Simulation summary

HF adsorbed on α-cristobalite SiO2(101) with 4.9 OCH3 per nm², coverage 0.61 per nm², intact by HSE06-D3//r2SCAN+rVV10 (remark: not checked against measurements) => adsorption energy (negative if bound) -0.48 eV